DFT results

According to RPBE//r²SCAN+rVV10, the reaction O-MoOCl3* + NH3 → O-MoOCl2(NH2)* + HCl (co-reactant's ligand exchange; following O-H* + MoOCl4 → O-MoOCl3* + HCl; the grafted Mo is bonded to one O of the surface) on α-cristobalite SiO₂(101) surface with a single-silanol density of 4.9 nm⁻² (A = 1.63 nm² per surface cell) (remark: not checked against measurements) has an adsorption energy before reaction (negative if bound) of -0.70 eV, a reaction energy from separated reactants to separated products of 0.48 eV and a ΔE_rxn from the separated reactants to the separated products, at the most favourable site found of 0.35 eV.
According to HSE06-D3(BJ)//r²SCAN+rVV10 with a ωB97M-V cluster correction, the etch step H(g) → H (on its neighbour Si), with none of the surface's bonds parted (the first reaction of H• near the Si-Si back bond of (*Si)3SiCl) on (111) surface of silicon with one Cl atop every top-layer Si atom (surface area of 1.15 nm² per cell) (remark: not checked against measurements) has an adsorption energy before reaction (negative if bound) of 0.00 eV and a ΔE from the separated reactants to the product of -0.16 eV.